Calculated properties

1. Cs2SnBr4I2 in No. 139: PET-OMat-S+D3(BJ) (machine-learned potential) (remark: without LO-TO splitting) highest phonon wavenumber at q = 0 (without LO–TO splitting) 192 cm^-1
2. CuIrS2 in No. 10: MACE-MPA-0 (machine-learned potential) (remark: without LO-TO splitting) highest phonon wavenumber at q = 0 (without LO–TO splitting) 382 cm^-1
3. Mo3Cr4 in No. 139: GGA-PBEsol (remark: without LO-TO splitting) highest phonon wavenumber at q = 0 (without LO–TO splitting) 309 cm^-1
4. ordered Bi2S2.5Se0.5 in No. 12: PET-OMat-S+D3(BJ) (machine-learned potential) (remark: without LO-TO splitting) highest phonon wavenumber at q = 0 (without LO–TO splitting) 273 cm^-1
5. IrAsTe in Pmn21: GGA-PBEsol (remark: without LO-TO splitting) highest phonon wavenumber at q = 0 (without LO–TO splitting) 271 cm^-1
6. TiPd5Cu2 in I4/mmm: PET-MAD-S 1.6 (machine-learned potential) (remark: without LO-TO splitting) highest phonon wavenumber at q = 0 (without LO–TO splitting) 222 cm^-1
7. MgAg8Sn2 in No. 12: GGA-PBEsol (remark: without LO-TO splitting) highest phonon wavenumber at q = 0 (without LO–TO splitting) 223 cm^-1
8. Zr5C2N3 in No. 139: MACE-MPA-0 (machine-learned potential) (remark: without LO-TO splitting) highest phonon wavenumber at q = 0 (without LO–TO splitting) 533 cm^-1
9. YIrZn in No. 63: PET-OMAD-S (machine-learned potential) (remark: without LO-TO splitting) highest phonon wavenumber at q = 0 (without LO–TO splitting) 209 cm^-1
10. MgTi5N6 in C2/m: GGA-PBEsol (remark: without LO-TO splitting) highest phonon wavenumber at q = 0 (without LO–TO splitting) 642 cm^-1
11. Ta5Mo4Ni in P4/mmm: EAM (force field) (remark: without LO-TO splitting) highest phonon wavenumber at q = 0 (without LO–TO splitting) 212 cm^-1
12. WRh5 in No. 189: MACE-MPA-0 (machine-learned potential) (remark: without LO-TO splitting) highest phonon wavenumber at q = 0 (without LO–TO splitting) 213 cm^-1
13. Pb2CdS2Se in P1: MACE-MPA-0 (machine-learned potential) (remark: without LO-TO splitting) highest phonon wavenumber at q = 0 (without LO–TO splitting) 244 cm^-1
14. Mg2Au3Ag4 in C2/m: PET-OMat-S (machine-learned potential) (remark: without LO-TO splitting) highest phonon wavenumber at q = 0 (without LO–TO splitting) 216 cm^-1
15. SrAgCrTe3 in P21/m: GGA-PBEsol (remark: without LO-TO splitting) highest phonon wavenumber at q = 0 (without LO–TO splitting) 215 cm^-1
16. TiVO4 in No. 20: GGA-PBEsol (remark: without LO-TO splitting) highest phonon wavenumber at q = 0 (without LO–TO splitting) 801 cm^-1